Computed values

We ran transition-state theory on RPBE//r2SCAN+rVV10 on the etch step (*Ge)2(*GeH)Ge• + CH3F(g) → (*Ge)2(*GeH)GeF + CH3(g) (the dangling bond taking F from CH3F) on Ge(100)(2×1) with two H atoms per dimer (one on each Ge) (lateral cell size: 1.28 nm²) (remark: r2SCAN+rVV10 missed its lab check on barriers; semilocal DFT tends to lower or remove radicals' barriers) and found that its log10 reaction rate (s⁻¹ per free site, from gas, 1 Torr, 25 °C) is -11.8, its log10 reaction rate (s⁻¹ per free site, from gas, 1 Torr, 250 °C) is -4.9 and its log10 reaction rate (s⁻¹ per free site, from gas, 1 Torr, 600 °C) is -0.9. When the etch step H2O2(g) → H2O (near the surface, with no covalent bond to it) + O (on its neighbour Si and a further Si), with the surface's Si-Si parted (the first reaction of H2O2 near the Ge-Si back bond of (*Si)2(*SiH)GeH) on Si0.5Ge0.5(100)-(2×1) with one H per dimer atom (near the site: one Si atom starts bonded to Si at 2.35, Ge at 2.38, Ge at 2.40, Ge at 2.41 Å, 1.22 nm² cell) is calculated with transition-state theory on r2SCAN+rVV10 (remark: this method missed its lab check on barriers; another bond may react more easily; one random arrangement of the alloy), the log10 of the rate per empty site in s⁻¹ for gas-phase reactant at 1 Torr crossing the barrier at 25 °C is -2.6, the log10 of the rate per empty site in s⁻¹ for gas-phase reactant at 1 Torr crossing the barrier at 250 °C is -0.5, the log10 of the rate per empty site in s⁻¹ for gas-phase reactant at 1 Torr crossing the barrier at 600 °C is 0.9, the log10 of the rate coefficient in s⁻¹ for crossing the activation barrier from the adsorbed state, 25 °C is 2.6, the log10 of the rate coefficient in s⁻¹ for crossing the activation barrier from the adsorbed state, 250 °C is 6.6 and the log10 of the rate coefficient in s⁻¹ for crossing the activation barrier from the adsorbed state, 600 °C is 8.7. We ran transition-state theory on RPBE//r2SCAN+rVV10 on the reaction O-InMe(dmp)* + NH3 → O-In(NH2)(dmp)* + CH4 (co-reactant's ligand exchange; following O-H* + InMe2(dmp) → O-InMe(dmp)* + CH4; the grafted In is bonded to one O of the surface; dmp = 3-dimethylaminopropyl) on α-cristobalite SiO2(101) with 4.9 single silanols per nm² (1.63 nm² cell) (remark: r2SCAN+rVV10 missed its lab check on barriers; a higher saddle may lie on the way) and found that its log10 reaction rate (s⁻¹ per free site, from the gas, 1 Torr, 100 °C) is -11.2, its log10 reaction rate (s⁻¹ per free site, from the gas, 1 Torr, 200 °C) is -8.5, its log10 reaction rate (s⁻¹ per free site, from the gas, 1 Torr, 300 °C) is -6.6, its log10 reaction rate (s⁻¹ per free site, from the gas, 1 Torr, 400 °C) is -5.3, its log10(k_f/s⁻¹) at 100 °C starting from the adsorbed pre-reaction complex is -4.2 and its log10(k_f/s⁻¹) at 200 °C starting from the adsorbed pre-reaction complex is -0.8. We ran transition-state theory on HSE06-D3(BJ)//r2SCAN+rVV10 with a CCSD(T) cluster correction on the etch step (*Si)(*SiF)2SiF + H2O(g) → (*Si)(*SiF)2Si(OH) + HF(g) (H2O replacing F) on Si(110):F (1 F per top Si) (lateral cell size: 1.25 nm²) (remark: r2SCAN+rVV10 missed its lab check on barriers) and found that its log10 reaction rate (s⁻¹ per free site, from gas, 1 Torr, 25 °C) is -16.0, its log10 reaction rate (s⁻¹ per free site, from gas, 1 Torr, 250 °C) is -8.5, its log10 reaction rate (s⁻¹ per free site, from gas, 1 Torr, 600 °C) is -4.3, its log₁₀[k(25 °C)/s⁻¹] for reaction from the adsorbed complex is -10.6, its log₁₀[k(250 °C)/s⁻¹] for reaction from the adsorbed complex is -1.3 and its log₁₀[k(600 °C)/s⁻¹] for reaction from the adsorbed complex is 3.5. When the etch step (*N)2SiF2 + CHF3(g) → (*N)SiF3 + *N(CHF2) (CHF3 breaking the Si-N back bond; once the site has reacted with 1 HF; the site also has a dative bond to *NH2) on β-Si3N4(0001) surface with 6.0 F atoms and 6.0 NH groups per nm² (lateral cell size: 1.50 nm²) is calculated with transition-state theory on rev-vdW-DF2//r2SCAN+rVV10 (remark: r2SCAN+rVV10 missed its lab check on barriers), the log10 reaction rate (s⁻¹ per free site, from gas, 1 Torr, 25 °C) is -38.8, the log10 reaction rate (s⁻¹ per free site, from gas, 1 Torr, 250 °C) is -21.7, the log10 reaction rate (s⁻¹ per free site, from gas, 1 Torr, 600 °C) is -12.4, the log₁₀[k(25 °C)/s⁻¹] for reaction from the adsorbed complex is -31.3 and the log₁₀[k(250 °C)/s⁻¹] for reaction from the adsorbed complex is -13.0. When the reaction O-H* + BMe3 → O-BMe2* + CH4 (first ligand exchange) on hydroxylated α-Al2O3(0001), with 15.3 bridging OH per nm² (computational cell spanning 1.37 nm^2) is calculated with transition-state theory on r2SCAN+rVV10 (remark: this method missed its lab check on barriers), the log10 reaction rate (s⁻¹ per free site, from the gas, 1 Torr, 100 °C) is -13.7, the log10 reaction rate (s⁻¹ per free site, from the gas, 1 Torr, 200 °C) is -11.1, the log10 reaction rate (s⁻¹ per free site, from the gas, 1 Torr, 300 °C) is -9.3, the log10 reaction rate (s⁻¹ per free site, from the gas, 1 Torr, 400 °C) is -8.1, the log10(k_f/s⁻¹) at 100 °C starting from the adsorbed pre-reaction complex is -8.3 and the log10(k_f/s⁻¹) at 200 °C starting from the adsorbed pre-reaction complex is -4.3. We ran transition-state theory on RPBE//r2SCAN+rVV10 on the reaction PH3(g) → PH2* + H* (dissociative adsorption) at two bonded surface atoms (bare C and bare C) on otherwise H-passivated C(110) diamond surface (1.07 nm² simulation cell) (remark: r2SCAN+rVV10 missed its lab check on barriers) and found that its base-10 logarithm of the per-site rate (s⁻¹, per free site) of barrier crossing from the gas at 1 Torr and 700 °C is 1.2, its base-10 logarithm of the per-site rate (s⁻¹, per free site) of barrier crossing from the gas at 1 Torr and 900 °C is 1.7 and its base-10 logarithm of the per-site rate (s⁻¹, per free site) of barrier crossing from the gas at 1 Torr and 1100 °C is 2.2. When the reaction NH3(g) → NH2* + H* (dissociative adsorption; NH2 goes to the Ga atom and H to the Sb atom) at two bonded surface atoms (bare Ga and bare Sb) on adsorbate-free GaSb(110) (1.58 nm² simulation cell) is calculated with transition-state theory on RPBE//r2SCAN+rVV10 (remark: r2SCAN+rVV10 missed its lab check on barriers), the base-10 logarithm of the per-site rate (s⁻¹, per free site) of barrier crossing from the gas at 1 Torr and 400 °C is -6.7, the base-10 logarithm of the per-site rate (s⁻¹, per free site) of barrier crossing from the gas at 1 Torr and 550 °C is -4.8, the base-10 logarithm of the per-site rate (s⁻¹, per free site) of barrier crossing from the gas at 1 Torr and 700 °C is -3.5, the lg(k/s⁻¹), adsorbed state → TS, at 400 °C is -0.1, the lg(k/s⁻¹), adsorbed state → TS, at 550 °C is 2.4 and the lg(k/s⁻¹), adsorbed state → TS, at 700 °C is 4.2. We ran transition-state theory on RPBE//r2SCAN+rVV10 on the reaction H2O(g) → OH* + H* (dissociative adsorption) at two atoms of one trimer (bare As and bare As) on clean GaAs(111)B(2×2) slab (1.66 nm² simulation cell) (remark: r2SCAN+rVV10 missed its lab check on barriers) and found that its base-10 logarithm of the per-site rate (s⁻¹, per free site) of barrier crossing from the gas at 1 Torr and 400 °C is -14.8, its base-10 logarithm of the per-site rate (s⁻¹, per free site) of barrier crossing from the gas at 1 Torr and 550 °C is -11.5 and its base-10 logarithm of the per-site rate (s⁻¹, per free site) of barrier crossing from the gas at 1 Torr and 700 °C is -9.2.